{"formula": "pre-reactive complex for gas-phase ligand exchange between Sc(C2H5)2Br and Zn(C2H5)2 to form Sc(C2H5)3 and Zn(C2H5)Br", "case": "S = 0", "xc": "ωB97X-D3(BJ)", "C–Zn Mayer BO (additional inter-reactant bond)": 0.48, "net charge of the first reactant fragment from Hirshfeld population analysis [e]": -0.08}